At the r²SCAN level, Nb2ZrC (#194) (cell parameters taken from Nb2InC) shows an average DOS within approximately ±0.2 eV of the Fermi level of 0.949 states/eV per atom.

According to PBEsol, Ti2Cd (#139) (cell parameters taken from Ti2Pd) has an average DOS within approximately ±0.2 eV of the Fermi level of 0.960 states/eV per atom, an average band velocity magnitude at E_F of 2.827 10⁵ m/s, a direction-averaged Drude plasma frequency of 4.031 eV, a basal-plane Drude plasma energy ħω_p of 4.355 eV, an unscreened plasma frequency along c of 3.290 eV and a product of resistivity and electron mean free path, averaged over directions of 10.92 10⁻¹⁶ Ω m².

At the r²SCAN level, SrAg2Si2 (#139) shows an average DOS within approximately ±0.2 eV of the Fermi level of 0.280 states/eV per atom.

At the PBE level, Li3In2 (R-3m) (+4.5% shear strain between [1-100] and [0001]) shows an average DOS within approximately ±0.2 eV of the Fermi level of 0.217 states/eV per atom, an elastic strain energy of 2.297 meV per atom, a τ_shear of 0.909 GPa, a direction-averaged Drude plasma frequency of 5.383 eV and a product of resistivity and electron mean free path, averaged over directions of 16.93 10⁻¹⁶ Ω m².

At the PBEsol level, fluorite-type cobalt disilicide shows an average DOS within approximately ±0.2 eV of the Fermi level of 0.339 states/eV per atom, an average band velocity magnitude at E_F of 7.560 10⁵ m/s, a G_Hill of 72.93 GPa, an E_Hill of 194.5 GPa, an elastic constant C11 of 262.3 GPa and an elastic constant C12 of 160.9 GPa. When it is measured, the Young's modulus is 160 GPa, the C11 is 225 GPa (single crystal, 298 K, ultrasonic) and the C12 is 138 GPa (single crystal, 298 K, ultrasonic).

According to r²SCAN, fcc Ca (Fm-3m) has an average DOS within approximately ±0.2 eV of the Fermi level of 1.196 states/eV per atom, an average band velocity magnitude at E_F of 4.626 10⁵ m/s, a direction-averaged Drude plasma frequency of 4.652 eV and a product of resistivity and electron mean free path, averaged over directions of 12.71 10⁻¹⁶ Ω m².

At the WC level, AlB2-type TaB2 (P6/mmm) (-3% biaxial strain in the (11-20) plane, other dimensions held) shows an average DOS within approximately ±0.2 eV of the Fermi level of 0.291 states/eV per atom and an average band velocity magnitude at E_F of 9.484 10⁵ m/s.

According to PBE, Ti2HfCN2 (#139) has an average DOS within approximately ±0.2 eV of the Fermi level of 0.366 states/eV per atom.

At the optB86b-vdW level, rock-salt ScS (Fm-3m) shows an average DOS within approximately ±0.2 eV of the Fermi level of 0.511 states/eV per atom, an average band velocity magnitude at E_F of 7.435 10⁵ m/s, a direction-averaged Drude plasma frequency of 6.751 eV and a product of resistivity and electron mean free path, averaged over directions of 8.467 10⁻¹⁶ Ω m².

At the PBEsol level, rock-salt lanthanum monotelluride (#225) (at 3 GPa) shows an average DOS within approximately ±0.2 eV of the Fermi level of 0.645 states/eV per atom, an average band velocity magnitude at E_F of 6.814 10⁵ m/s, a direction-averaged Drude plasma frequency of 5.162 eV and a product of resistivity and electron mean free path, averaged over directions of 13.29 10⁻¹⁶ Ω m².

At the PBEsol level, TiW7 (Im-3m) (remark: doubtful) shows an average DOS within approximately ±0.2 eV of the Fermi level of 0.399 states/eV per atom.

At the WC level, TiMoC (#156) shows an average DOS within approximately ±0.2 eV of the Fermi level of 0.638 states/eV per atom and an average band velocity magnitude at E_F of 2.062 10⁵ m/s.

At the TPSS level, NbZrTi2N4 (#123) (cell parameters taken from HfZrTi2N4) shows an average DOS within approximately ±0.2 eV of the Fermi level of 0.415 states/eV per atom.

At the LDA level, Zr2TaC3 (#139) shows an average DOS within approximately ±0.2 eV of the Fermi level of 0.238 states/eV per atom.

At the PBEsol level, CuAl3 (#139) (cell parameters taken from TiAl3) shows an average DOS within approximately ±0.2 eV of the Fermi level of 0.388 states/eV per atom and an average band velocity magnitude at E_F of 11.36 10⁵ m/s.

According to revPBE, cubic rhenium(VI) oxide has an average DOS within approximately ±0.2 eV of the Fermi level of 0.223 states/eV per atom and an average band velocity magnitude at E_F of 8.581 10⁵ m/s.